Computed values

Mo2AsP (Pmn21), (100) surface, 5.0 Å film by r²SCAN → calculated electronic band gap 0.00 eV
fluorite-type CoSi2(1 1 0) (Fm-3m, No. 225), 7.5 Å thick by PW91 (remark: doubtful: it includes the strain energy of another functional's geometry) → surface energy γ 1.66 J m-2